Calculated properties

According to r2SCAN+U+rVV10, monoclinic Cl5FeW (C2/c, no. 15) has an elastic stiffness constant C44 of 6.0 GPa, an elastic stiffness constant C55 of 6.8 GPa, an elastic stiffness constant C66 of 5.2 GPa, an elastic stiffness constant C15 of -1.1 GPa, an elastic stiffness constant C25 of 0.8 GPa and an elastic stiffness constant C35 of 0.1 GPa.